First-principles data

With HSE06+D3(BJ), we obtain for a neutral Hf vacancy in HfTaS2Te2 (P3m1) (24-atom cell, from the pure elements) (remark: doubtful: it includes the strain energy of another functional's geometry) an energy of formation of 5.09 eV. With SOGGA, we obtain for a neutral Zn monovacancy (V_Zn) in a sheet of SnZnSeTe (36 atoms per supercell, pure elements as reference) (remark: doubtful: it includes the strain energy of another functional's geometry) an energy of formation of 1.45 eV. Calculations on neutral antisite Mg on the Al sublattice (Mg_Al) in magnesium yttrium aluminum nitride (MgY2AlN) (P4/mmm, tetragonal) (40 atoms per supercell, pure elements as reference) with PBEsol yield an energy of formation of 1.18 eV. Calculations on a neutral Ir monovacancy (V_Ir) (4-fold site) in Ca2RhIr3Sn4 intermetallic (P-4m2, tetragonal) (30 atoms per supercell, pure elements as reference) with LDA (remark: doubtful: it includes the strain energy of another functional's geometry) yield an energy of formation of 0.56 eV. With PBEsol, we obtain for a neutral Si vacancy (site 2 of 2) in LuSi2NbO8 (I-4) (48-atom cell, from the pure elements) an energy of formation of 13.72 eV. Calculations on neutral antisite Al on the Co sublattice (Al_Co) in CoAl3 intermetallic (Cmcm, orthorhombic) (24-atom simulation cell, Al-rich chemical potentials) with WC (remark: doubtful: it includes the strain energy of another functional's geometry) yield an energy of formation of 0.92 eV. With PBEsol, we obtain for neutral antisite In on the Ru sublattice (In_Ru) (next to 6 In and 3 La) in LaRuIn intermetallic (P31m, trigonal) (27 atoms per supercell, pure elements as reference) an energy of formation of -0.29 eV. With HSE06, we obtain for a neutral Si vacancy in Ge5Si2 (Imma) (28-atom cell, Si-rich) (remark: doubtful: it includes the strain energy of another functional's geometry) an energy of formation of 3.00 eV. With PBEsol, we obtain for a neutral C vacancy (site 1 of 2) in Zr8C3N2 (C2/m) (26-atom cell, from the pure elements) an energy of formation of 2.39 eV. With MACE-MPA-0 (machine-learned potential), we obtain for a neutral Ta vacancy (site 1 of 2) in LuScTa2O8 (C2) (24-atom cell, from the pure elements) an energy of formation of 13.81 eV. With MS-PBEl, we obtain for a neutral Zn monovacancy (V_Zn) (next to 2 Co) in ZrCoZn4 intermetallic (Pmma, orthorhombic) (24 atoms per supercell, pure elements as reference) (remark: doubtful: it includes the strain energy of another functional's geometry) an energy of formation of 1.26 eV. With PBEsol, we obtain for a neutral S monovacancy (V_S) (4-fold site) in magnesium tantalum sulfide (MgTa2S4) (Imm2, orthorhombic) (35 atoms per supercell, pure elements as reference) an energy of formation of 3.63 eV. With rev-vdW-DF2, we obtain for neutral antisite Ti on the Ru sublattice (Ti_Ru) (next to 8 Ru and 4 Ti) in TiNbRu6 intermetallic (P4/mmm, tetragonal) (32 atoms per supercell, pure elements as reference) (remark: doubtful: it includes the strain energy of another functional's geometry) an energy of formation of -0.63 eV. With PBEsol, we obtain for a neutral S monovacancy (V_S) (site 2 of 3) in Sc8P3S4 (C2/m, monoclinic) (30 atoms per supercell, pure elements as reference) an energy of formation of 5.00 eV. Calculations on neutral antisite S on the Pt sublattice (S_Pt) (next to 3 S and 3 Se) in SnPt3S4Se4 (Cm, monoclinic) (36 atoms per supercell, pure elements as reference) with r2SCAN+D3(BJ) (remark: doubtful: it includes the strain energy of another functional's geometry) yield an energy of formation of 2.56 eV. With rMS-RPBEl, we obtain for a neutral S monovacancy (V_S) (next to 1 Hg and 3 Zn) in cadmium mercury zinc sulfide (CdHg2ZnS4) (R3m, rhombohedral) (32 atoms per supercell, pure elements as reference) (remark: doubtful: it includes the strain energy of another functional's geometry) an energy of formation of 1.48 eV. With PET-MAD-S 1.6 (machine-learned potential), we obtain for a neutral Zr monovacancy (V_Zr) (site 1 of 3) in Zr5C4N (C2/m, monoclinic) (30 atoms per supercell, pure elements as reference) an energy of formation of 9.02 eV. Calculations on neutral antisite Sc on the Ir sublattice (Sc_Ir) (site 3 of 3) in Sc6Ir5Pt intermetallic (Cmmm, orthorhombic) (36 atoms per supercell, pure elements as reference) with r2SCAN+D3(BJ)+SOC yield an energy of formation of 2.38 eV. With HSE06, we obtain for a neutral Te vacancy (next to 1 Hf and 2 Nb) in a sheet of Hf2NbTe6 (27-atom cell, from the pure elements) (remark: doubtful: it includes the strain energy of another functional's geometry) an energy of formation of 1.53 eV. With r2SCAN, we obtain for a neutral N monovacancy (V_N) (next to 3 In and 1 Sc) in scandium indium gallium nitride (ScIn3GaN5) (R3m, rhombohedral) (30 atoms per supercell, pure elements as reference) an energy of formation of 2.04 eV. With r2SCAN, we obtain for neutral antisite S on the Se sublattice (S_Se) in K2PbSSe (P-1, triclinic) (30 atoms per supercell, pure elements as reference) an energy of formation of 0.04 eV. Calculations on a neutral Sr monovacancy (V_Sr) (site 2 of 2) in ordered Sr4As0.5P2.5 (I-4, tetragonal) (28 atoms per supercell, pure elements as reference) with LDA (remark: doubtful: it includes the strain energy of another functional's geometry) yield an energy of formation of 4.22 eV. With HSE06, we obtain for a neutral Ti monovacancy (V_Ti) in Mg6YTi intermetallic (P4/mmm, tetragonal) (32 atoms per supercell, pure elements as reference) (remark: doubtful: it includes the strain energy of another functional's geometry) an energy of formation of 0.66 eV. Calculations on a neutral native Sn interstitial (Sn_i) in NiAu4Cu3Sn4 intermetallic (Pmmm, orthorhombic) (24 atoms per supercell, pure elements as reference) with HSE06 (remark: doubtful: it includes the strain energy of another functional's geometry) yield an energy of formation of 2.43 eV.